Calculated properties

Within PBEsol, MgGa2O3Se [P1] is found to have a G_VRH of 31.77 GPa, a Hill-averaged Young's modulus of 83.71 GPa, a ν_VRH of 0.317, a longitudinal acoustic velocity (polycrystalline average) of 5.141 km s⁻¹ and a vt (polycrystal) of 2.660 km s⁻¹.
NaAlS2 (sodium aluminum sulfide) [R-3m, No. 166] was studied in r2SCAN+D4, where its heat of formation equals -1.16 eV per atom.
CsNa2BiF6 (cesium sodium bismuth fluoride) [R3, No. 146] was studied in r2SCAN+rVV10, where its calculated direct gap Eg,dir equals 5.416 eV.
Li4NBr [R-3m, No. 166] was studied in r2SCAN, where its cell volume per atom equals 13.5 A^3/atom.